First-principles data

Compound & Space group & System & Functional & Remark & Result \\
\hline
hexagonal Gd$_{2}$O$_{3}$ & P$\bar{3}$m1 & (11$\bar{2}$0) surface, 7.4 Å slab & HISS & - & largest spin moment on one atom 6.904 μB \\
cotunnite HfO$_{2}$ & - & Pd$_{Hf}$, 1/8 substitution & hybrid DFT (HSE06) & - & lattice constant a 5.652 Å; lattice constant b 3.305 Å; lattice constant c 6.423 Å; mean distance from the doped site to its 9 nearest neighbours 2.336 Å; change in volume per atom 0.972 % \\
Pb3CdSn2Se6 & P1 & Li substituting for Pb (site 1 of 3), 1 in 6 & rev-vdW-DF2 & doubtful: it includes the strain energy of another functional's geometry & substitution energy -0.48 eV \\
CoTa$_{4}$P & P4/mcc & As$_{P}$, 1/4 substitution & BEEF-vdW & - & substitution energy 1.16 eV \\
Bi$_{2}$Ba$_{2}$O$_{2}$Te$_{3}$ & C2/m & - & vdW-DF2 & - & hole mass (harmonic mean over directions) 0.345 m_e \\
Zn$_{3}$Ni$_{2}$PtZr$_{3}$ & P$\bar{6}$2m & (10$\bar{1}$0) surface, 18.0 Å slab & DFT (r2SCAN) & - & mean distance to the nearest neighbour 2.574 Å; distance between the film's outermost nuclei 16.50 Å; shortest distance between two atoms 2.479 Å \\
WSnS4 & Pmmn & sheet, 3 layers & r²SCAN+rVV10+SOC & - & density of states within about 0.2 eV of the Fermi level 0.254 states/eV per atom \\
ordered Ba$_{0.5}$Sr$_{0.5}$O & P$\bar{6}$m2 & - & MACE-MPA-0 (machine-learned potential) & - & volume 19.6 Å³/atom \\